Simulation summary

According to LDA on r2SCAN+rVV10 geometries, bulk antipolar orthorhombic (Pbca) HfO2 (remark: not checked against measurements) has a relative energy ΔE referenced to monoclinic P21/c bulk of 28.9 meV per cation.